Crystal	Case	Functional	Remark	Result
ZnEt2 adsorbed on graphite(0001)	molecularly adsorbed at 0.77 per nm²	r²SCAN+rVV10	not checked against measurements	adsorption energy (negative if bound) -0.56 eV
SiH2I2 adsorbed on Si-terminated PtSi(011) (axes b < a < c) precovered with 10.1 F per nm²	1.58 nm² cell	rev-vdW-DF2	this method missed its lab check on clean surfaces; the surface itself rearranges; the layer rearranges into a lower form than its reference; an adsorbed state may be short-lived; it may split as it lands; the layer has a lower arrangement that the search missed; may include a further rebuilding of the surface	adsorption energy (negative if bound) -0.40 eV
MoH2Cp2 adsorbed on Si-terminated tetragonal MoSi2(112) precovered with 19.4 Mo per nm²	cell cross-section 1.65 nm^2	optB88-vdW//rev-vdW-DF2	the same calculation in rev-vdW-DF2 missed its lab check on clean surfaces; an adsorbate's ring lies on the surface, and has nearly left its metal; an adsorbed state may be short-lived	adsorption energy (negative if bound) -4.32 eV
RuCp2 adsorbed on Si(111), with one OH on each top Si atom	molecularly adsorbed at 0.87 per nm²	r²SCAN+rVV10	not checked against measurements; an idealized termination	adsorption energy (negative if bound) -0.62 eV
Al(N(CH3)2)2(dmap) adsorbed on Al-terminated NiAl(100)	dmap: 1-dimethylamino-2-propoxide	rev-vdW-DF2	this method missed its lab check	adsorption energy (negative if bound) -3.32 eV; formation energy (against Al(s), CH4(g), H2O(g), NH3(g) and H2(g)) 3.00 eV
Ru(hfac)2(CO)2 adsorbed on Ru(0001) precovered with 0.6 hfac per nm²	1.59 nm² cell, hfac: hexafluoroacetylacetonate	rev-vdW-DF2	this method missed its lab check on clean surfaces; an adsorbed state may be short-lived	adsorption energy (negative if bound) -3.27 eV; change in adsorption energy from the clean surface (positive if weaker) 0.08 eV
BF3/GaN(10-10), clean surface	molecularly adsorbed at 1.01 per nm²	ωB97M-V//r²SCAN+rVV10	not checked against measurements; partly dissociated, with a bond stretched by over 18%	adsorption energy (negative if bound) -2.18 eV
Si2Cl6 adsorbed on Si-terminated CoSi2(111) precovered with 3.4 acac per nm²	1.49 nm² cell, acac: acetylacetonate	RPBE//rev-vdW-DF2	the same calculation in rev-vdW-DF2 missed its lab check on clean surfaces; the surface itself rearranges; the layer rearranges into a lower form than its reference; the layer has a lower arrangement that the search missed	adsorption energy (negative if bound) 0.26 eV
SiCl4_ad on the Si termination of tetragonal WSi2(112) already bearing O adatoms at an areal density of 12.1 nm⁻²	cell cross-section 1.24 nm^2	RPBE//rev-vdW-DF2	the same calculation in rev-vdW-DF2 missed its lab check on clean surfaces; the surface itself rearranges; may include a further rebuilding of the surface	adsorption energy (negative if bound) 0.27 eV; change in adsorption energy from the clean surface (positive if weaker) 0.04 eV
BCl3 adsorbed on hydroxylated monoclinic ZrO2(-111), with 2.3 terminal OH, 2.3 bridging OH and 2.3 H2O per nm²	molecularly adsorbed at 0.75 per nm²	rev-vdW-DF2//r²SCAN+rVV10	not checked against measurements; a bond of the surface opens	adsorption energy (negative if bound) -1.89 eV
H2 adsorbed on Al-terminated Al3Ti(110) precovered with 21.4 H per nm²	1.4 nm² cell	optB88-vdW//rev-vdW-DF2	the same calculation in rev-vdW-DF2 missed its lab check on clean surfaces	adsorption energy (negative if bound) -0.10 eV; change in adsorption energy from the clean surface (positive if weaker) -0.03 eV
EtSH adsorbed on AlN(10-10), with one F on each top Al and one H on each top N	coverage 1.08 per nm², intact	r²SCAN+rVV10	not checked against measurements	adsorption energy (negative if bound) -0.67 eV
ZrCl4/InAs(110), clean surface	molecularly adsorbed at 0.64 per nm²	r²SCAN+rVV10	this method missed its lab check	adsorption energy (negative if bound) -1.31 eV
acetic acid adsorbed on β-Si3N4(0001) with 6.0 Cl and 6.0 NH per nm²	molecularly adsorbed at 0.67 per nm²	HSE06-D3//r²SCAN+rVV10	not checked against measurements	adsorption energy (negative if bound) -0.29 eV
AlMe2(OiPr) adsorbed on hydroxylated monoclinic HfO2(001), with 7.6 bridging OH per nm²	molecularly adsorbed at 0.95 per nm²	HSE06-D3//r²SCAN+rVV10	not checked against measurements; counts from the monomer, though the vapour can be largely dimers	adsorption energy (negative if bound) -2.93 eV
SiH3Cl adsorbed on Si-terminated IrSi(011) (axes b < a < c) precovered with 2.5 CH2CHCH2 per nm²	cell cross-section 1.57 nm^2	RPBE//rev-vdW-DF2	the same calculation in rev-vdW-DF2 missed its lab check on clean surfaces	adsorption energy (negative if bound) 0.20 eV
Rh(hfac)(CO)2 adsorbed on Rh(111) precovered with 2.5 CH3 per nm²	1.57 nm² cell, hfac: hexafluoroacetylacetonate	rev-vdW-DF2	this method missed its lab check on clean surfaces; the search may have missed a lower arrangement of the layer	adsorption energy (negative if bound) -3.46 eV; change in adsorption energy from the clean surface (positive if weaker) -0.08 eV
RuO4/MgO(100), clean surface	molecularly adsorbed at 0.71 per nm²	r²SCAN+rVV10	not checked against measurements; the gap nearly closes, so it's sensitive to the cell and method	adsorption energy (negative if bound) -1.04 eV
SiFI3 adsorbed on Si-terminated ZrSi2(021) (axes c < a < b)	-	RPBE//rev-vdW-DF2	the same calculation in rev-vdW-DF2 missed its lab check; some starts fell apart, so it may be short-lived	adsorption energy (negative if bound) 0.19 eV; formation energy (against HF(g), SiH4(g), HI(g) and H2(g)) -2.62 eV
Sn(NMe2)4 adsorbed on hydroxylated wurtzite ZnO(10-10), with 3.0 terminal OH, 3.0 bridging OH and 3.0 H2O per nm²	molecularly adsorbed at 0.75 per nm²	rev-vdW-DF2//r²SCAN+rVV10	not checked against measurements; at best metastable, as a reacted form is lower in r2SCAN+rVV10	adsorption energy (negative if bound) -0.96 eV
CH3CH(CH3)OH adsorbed on (CH3)3CN-precovered Mo(110) with 2.9 (CH3)3CN per nm²	cell cross-section 1.75 nm^2	r²SCAN+rVV10//rev-vdW-DF2	the same calculation in rev-vdW-DF2 missed its lab check on clean surfaces	adsorption energy (negative if bound) -0.59 eV
H2O on EtCp-precovered Ir(211) (1.6 EtCp/nm²)	cell cross-section 1.82 nm^2	rev-vdW-DF2	this method missed its lab check on clean surfaces	adsorption energy (negative if bound) -0.63 eV
AlHI2 adsorbed on the Al-terminated Ni2Al3(10-11) surface	-	optB88-vdW//rev-vdW-DF2	the same calculation in rev-vdW-DF2 missed its lab check	adsorption energy (negative if bound) -2.78 eV; formation energy (against Al(s), HI(g) and H2(g)) -4.41 eV
SiHCl3 adsorbed on the hydroxylated bixbyite In2O3 (111) surface (3.4 bridging OH nm⁻²)	molecularly adsorbed at 0.56 per nm²	r²SCAN+rVV10	not checked against measurements	adsorption energy (negative if bound) -1.49 eV
EtOH adsorbed on fluorinated α-Al2O3(1-102), with 8.2 terminal F and 8.2 bridging F per nm²	molecularly adsorbed at 0.82 per nm²	ωB97M-V//r²SCAN+rVV10	not checked against measurements; the surface is metastable, as it has a lower form; a bond of the surface opens	adsorption energy (negative if bound) -2.33 eV
O2 adsorbed on η2-CuAl(001) terminated by Al and Cu (axes b < c < a)	-	rev-vdW-DF2	this method missed its lab check; some starts fell apart, so it may be short-lived	adsorption energy (negative if bound) -3.46 eV; formation energy (against H2O(g) and H2(g)) 1.39 eV
O3 precursor or reactant on an unpassivated monoclinic WO3(001) surface	molecularly adsorbed at 0.92 per nm²	rev-vdW-DF2//r²SCAN+rVV10	-	adsorption energy (negative if bound) -0.50 eV
Ni(CH2CHCH2)2 adsorbed on the N(CH3)2-precovered (2.6 nm⁻²), Ni/Si-terminated NiSi(111) surface	cell cross-section 1.16 nm^2	RPBE//rev-vdW-DF2	the same calculation in rev-vdW-DF2 missed its lab check on clean surfaces; the layer rearranges into a higher form than its reference, and a lower one may exist	adsorption energy (negative if bound) 0.75 eV
SiH3N(CH3)2 adsorbed on Ni-terminated δ-Ni2Si(100) (axes b < a < c) precovered with 5.7 Cl per nm²	1.05 nm² cell	optB88-vdW//rev-vdW-DF2	the same calculation in rev-vdW-DF2 missed its lab check on clean surfaces; the layer rearranges into a higher form than its reference, and a lower one may exist; it may split as it lands	adsorption energy (negative if bound) -1.70 eV
Cl adatom on Si-precovered (13.0 per nm²), Si-terminated NiSi2(111)	cell cross-section 1.15 nm^2	r²SCAN+rVV10//rev-vdW-DF2	the same calculation in rev-vdW-DF2 missed its lab check on clean surfaces	adsorption energy (negative if bound) -3.60 eV; change in adsorption energy from the clean surface (positive if weaker) 0.07 eV
CH3 adsorbed on the Si-terminated (111) face of C54-type TiSi2 after preadsorption of 8.8 Br atoms per nm²	cell cross-section 1.36 nm^2	rev-vdW-DF2	this method missed its lab check on clean surfaces; the surface itself rearranges; the layer rearranges into a lower form than its reference; the search may have missed a lower arrangement of the layer; may include a further rebuilding of the surface; the layer is metastable	adsorption energy (negative if bound) -2.18 eV; change in adsorption energy from the clean surface (positive if weaker) 0.00 eV
Al(N(CH3)2)3 adsorbed on Al-terminated RuAl(100) precovered with 1.9 Me-amd per nm²	1.61 nm² cell, Me-amd: N,N'-dimethylacetamidinate	rev-vdW-DF2	this method missed its lab check on clean surfaces	adsorption energy (negative if bound) -2.64 eV; change in adsorption energy from the clean surface (positive if weaker) 0.32 eV